DFT results

The (100) surface of ZrCu2Si2 in I4/mmm (7.4 Å film) was studied in HSE06, where its density of states within about 0.2 eV of the Fermi level equals 0.442 states/eV per atom.
monoclinic Pt2In3 in C2/m was studied in HSE06, where its volume equals 20.1 Å³/atom.
Within PBEsol, tetragonal IrRhGe4 in I41/amd (remark: without LO-TO splitting) is found to have a highest zone-center phonon frequency of 216 cm-1.
Within r²SCAN+SOC, the (11-20) surface of TiTaNb2C3 in R3m (4.7 Å film) (remark: doubtful: it includes the strain energy of another functional's geometry) is found to have a surface energy of 3.38 J/m2.
Within r²SCAN, trigonal CaAuAs in P31m is found to have a lattice constant a of 7.190 Å and a lattice constant c of 4.245 Å.
A neutral In monovacancy (VIn) (site 2 of 3) in tetragonal CoIn6 in P4/mmm (28-atom cell) was studied in HSE06, where its density of states within about 0.4 eV of the Fermi level equals 0.468 states/eV per atom.
Within HSE06, a (010) film of NiV2Se4 (about 8 Å thick) is found to have a calculated band gap of 0.00 eV.
Within r²SCAN, the (10-11) surface of Y4Rh2Au in R-3m (12.4 Å film) is found to have a density of states within about 0.2 eV of the Fermi level of 0.730 states/eV per atom.
tetragonal Ni2AuZn in P4/mmm was studied in HSE06 (remark: doubtful: the cell isn't fully relaxed), where its calculated band gap equals 0.00 eV.
tetragonal TaMo2MnRu2 in I4/mmm was studied in r²SCAN, where its volume equals 14.6 Å³/atom.
Within PBEsol, tetragonal NiAu in P4/nmm (remark: doubtful: the k-mesh, or the interpolation on it, may be too coarse) is found to have a largest spin moment on one atom of 0.448 μB.
A Se dopant on a Zn site (SeZn) in cubic ZnS (1 in 27) was studied in r²SCAN, where its lattice constant a equals 5.414 Å, its mean distance from the doped site to its 4 nearest neighbours equals 2.630 Å and its change in volume per atom equals 1.359 %.
Within r²SCAN, a Fe dopant on a Ni site (FeNi) (next to 8 Ni and 5 Si) in orthorhombic IrNi3Si2 in Pmc21 (1 in 12) is found to have a density of states within about 0.4 eV of the Fermi level of 0.323 states/eV per atom, a spin polarisation near the Fermi level of -18.42 %, a net spin moment of the cell of 2.542 μB and a largest spin moment on one atom of 2.527 μB.
A (100) slab of monoclinic BaPt2GeBi in P21/m (4.8 Å film) was studied in PBEsol, where its work function equals 3.16 eV.
The (10-11) surface of MoPd4 in R-3m (7.1 Å film) was studied in HSE06, where its work function equals 4.80 eV.
Within HSE12s, a Nb dopant on a Zr site (NbZr) (3-fold site) in hexagonal Zr3GeN2 in P63/mmc (1 in 18) is found to have a density of states within about 0.4 eV of the Fermi level of 0.292 states/eV per atom.
monoclinic MgZnSnHgTe4 in C2 was studied in HSE06, where its calculated band gap equals 1.19 eV.
Within HSE06+D3(BJ), a sheet of monoclinic PtTa2Se6 in C2/m (2 layers) is found to have a density of states within about 0.2 eV of the Fermi level of 0.140 states/eV per atom.
Within PBEsol, a neutral Fe monovacancy (VFe) in rhombohedral Fe3Ir in R-3m (32-atom cell) is found to have a density of states within about 0.4 eV of the Fermi level of 0.946 states/eV per atom, a spin polarisation near the Fermi level of -3.94 %, a net spin moment of the cell of 64.91 μB and a largest spin moment on one atom of 2.724 μB.
trigonal Mn2Co3Ge in P-3m1 was studied in HSE06, where its density of states within about 0.4 eV of the Fermi level equals 0.324 states/eV per atom, its spin polarisation near the Fermi level equals -13.96 % and its largest spin moment on one atom equals 3.586 μB.
Within SevenNet-l3i5 (machine-learned potential), a neutral Cu-on-In antisite in CuInSn in P4/nmm (24-atom cell, from the pure elements) is found to have a formation energy of 0.57 eV.
A (110) slab of tetragonal Fe3PtNi2 in P4/mmm (3.6 Å film) was studied in PBEsol, where its density of states within about 0.2 eV of the Fermi level equals 1.066 states/eV per atom and its largest spin moment on one atom equals 2.961 μB.
Neutral Ti on the Zr site (TiZr) in trigonal ZrTiNb2N4 in P3m1 (32-atom cell, from the pure elements) was studied in PET-OMat-S (machine-learned potential), where its formation energy equals 0.01 eV.
Se substituting for I (4-fold site) in BaI2 in P31m (1 in 18) was studied in optB88-vdW, where its calculated widest gap near the Fermi level equals 2.119 eV and its calculated gap between filled and empty levels equals 0.611 eV.